| compound | space group | case | method | remark | result |
|---|---|---|---|---|---|
| orthorhombic tin selenide | Pnma, orthorhombic | under biaxial strain of -1.2% in the (100) plane | DFT-LDA | doubtful: the gap is so narrow that the bands may be inverted | electron band mass 0.16 mₑ |
| rhombohedral PbBi2SnO6 | R3, rhombohedral | under biaxial strain of +1% in the (10-10) plane | DFT-LDA | - | direction-averaged hole mass m_h (harmonic mean) 1.347 mₑ; E(ε) − E(0) 0.199 meV/atom; average in-plane normal stress (+ tensile, − compressive) 0.350 GPa |